| Crystal | Symmetry | Method | Static dielectric constant |
|---|---|---|---|
| inverse spinel nickel thioindate | Imma | r²SCAN and PBEsol+U | 14 |
| Na2Pd(SeO4)2 | P-1 | DFT-r2SCAN | 5 |
| TiFeRhAl | F-43m | DFT-r2SCAN | 54 |
| SrCa8As6 | R-3 | r²SCAN and r²SCAN+rVV10 | 14 |